Calculated properties

WMoO5 (Amm2), at 2 GPa / PBEsol+DMFT / largest screened d-shell local moment in the paramagnetic phase 0.310 Bohr magnetons / largest instantaneous d-electron local moment 1.657 Bohr magnetons / mass enhancement m*/m 1.230
CaNiN (P4/mmm), +0.8% uniaxial strain along [001] / PBEsol+DMFT / largest screened d-shell local moment in the paramagnetic phase 0.182 Bohr magnetons / largest instantaneous d-electron local moment 1.027 Bohr magnetons / mass enhancement m*/m 1.528